Formula & System & Functional & Remark & Quadrupole coupling constant e²qQ/h of ⁷⁵As [MHz] & Spin density integrated over the atom's Voronoi cell [electrons] \\
\hline
cubic gallium arsenide & ($\mathrm{As_{Ga}}$ + $\mathrm{V_{Ga}}$) complex, charge 0, spin 1/2, about C1 symmetry, nucleus: As with 4 Ga at 2.46 to 2.48 Å, 4.06 Å from the atom with the most spin & PBEsol on HSE06 geometries & probably depends on the cell's size & 16.4 & 0.037 \\